Compound & Case & Functional & Remark & Result \\
\hline
bare (110)-oriented molybdenum surface & Al atom (in C4H10AlO; bonded to O and C, and to 2 Mo of the surface) of reacted AlMe2(OiPr) (split into C4H10AlO (on Mo) and CH3 (on Mo)), surface coverage 0.89 nm⁻² & r2SCAN ΔSCF on r2SCAN+rVV10 geometries & its lab check passed, but had no case like this; its calibration, in a metal, may not carry over; other products may be lower & Fermi-referenced Al 2p3/2 XPS binding energy calibrated to a single measured peak 72.53 eV \\
elementary step HCHO* + * → CH$_{2}$* + O* on Mo$_{3}$Si(110) with Si termination & - & r2SCAN+rVV10//rev-vdW-DF2 & the same calculation in rev-vdW-DF2 missed its lab check & transition-state energy relative to the adsorbed reactant 0.71 eV; transition-state energy referenced to the vapour-phase reactant -0.66 eV \\
amorphous Al$_{2}$O$_{3}$ on an amorphous SiO$_{2}$ substrate & O atom (bonded to 2 Si at 1.60 to 1.61 Å with an angle of 141°; 6.3 Å into the amorphous SiO2 from the interface) in a stack & HSE06 hybrid DFT & one small model of the interface & O IAO charge (ground state) -0.92 e \\
ZnMe2 adsorbed on bare anatase TiO2(101) & coverage 0.86 × 10¹⁴ cm⁻², molecular state & r2SCAN+rVV10 & - & q$_{ads}$ (Bader, net) 0.05 e; adsorption-induced vacuum level shift -0.19 eV \\
single absorbed water molecule in amorphous In$_{2}$O$_{3}$ (as H2O or 2 OH) & at a site beside a void where it rests at charge 0 as two hydroxyls, with O bonded to In at 2.19 Å, In at 2.20 Å, In at 2.62 Å, and O bonded to In at 2.21 Å, In at 2.23 Å, Fermi level at the conduction band minimum, against water vapour & HSE06 hybrid DFT & a learned potential made the glass; not checked against measurements, and a related check on crystals missed; without dispersion; one site in one model & energy of formation for charge state 0 -0.90 eV \\
a-InGaZnO (In:Ga:Zn = 5:1:3) & Zn atom (neighbours O at 1.90, 1.93, 1.94 and 2.03 Å; nearest metal Zn at 2.90 Å; 2.32 Å from the defect) at interstitial H (charge +1; as a hydroxyl; nearest metals Zn at 2.3 Å, Zn at 2.6 Å, In at 2.6 Å, In at 2.6 Å and Ga at 2.8 Å) & r2SCAN ΔSCF & not checked against measurements; a learned potential made the glass; without the cell's charged background, about 0.2 eV higher per unit of positive charge & XPS chemical shift ΔE$_{b}$ of the Zn 2p level relative to its mean in the defect-free film -0.19 eV \\
free-standing (011) slab of polar orthorhombic (Pca21) ZrO$_{2}$ with 4 cation layers & polarization along c, per 38 Å² cell: 3 H$_{2}$O on each side, 1 H⁺ removed from the positive side and added to the negative side & PBEsol on r2SCAN+rVV10 geometries & not checked against measurements & surface energy σ (mean of both faces, relative to the crystal and free H2O at 0 K) -0.25 J/m^2; ΔE vs. bulk m-phase (P21/c) and free H$_{2}$O at 0 K -95.2 meV per cation; parent-crystal ΔE vs. bulk monoclinic (P21/c) 52.3 meV per cation \\
iron–lead neutral-atom pair in isolation & lowest electronic state found, relative to the separated-atom limit & scalar-relativistic Hartree-Fock & not checked against measurements & interaction energy at a separation of 0.8 Å 482.1 eV; interaction energy at a separation of 0.9 Å 303.3 eV \\
bilayer of WSSe (S-W-Se from the bottom) on MoSSe (Se-Mo-S from the bottom) sliding from AbA BcB to AbA CaC stacking & stacking notation starts at the bottom, capitals mark anions, common in-plane lattice imposed on the layers & DFT-LDA & not checked against measurements & lattice constant a 3.186 Å; change in the vacuum-to-vacuum electric potential difference, top minus bottom 196.6 mV; switchable P_2D (half the absolute change in vertical dipole per area) 0.870 pC/m; interlayer sliding barrier starting from the AbA CaC configuration 21.22 meV per unit cell; areal energy barrier for lateral sliding out of the AbA CaC stacking order 2.414 meV Å⁻²; sliding barrier (out of AbA BcB stacking) 19.24 meV per unit cell \\
I2 stacking fault on (0001) in a random wurtzite Al0.667In0.333N alloy & local composition same as the bulk alloy (unsegregated) & PBEsol on r2SCAN geometries & the same calculation in r2SCAN missed its lab check; one plane may not have kept its fault & specific fault energy 93.0 mJ/m² \\
reaction SiClCH₃* → CH₃* + SiCl* on Si-terminated IrSi(011) (axes b < a < c) & - & RPBE//rev-vdW-DF2 & - & transition-state energy relative to the adsorbed reactant 0.95 eV \\
CH$_{3}$C(CH)CC(CH)CH$_{3}$ adsorbed on the Ru (10$\bar{1}$1) facet & - & rev-vdW-DF2 & this method missed its lab check & formation energy referenced to gas-phase CH$_{4}$ and H$_{2}$ 4.38 eV \\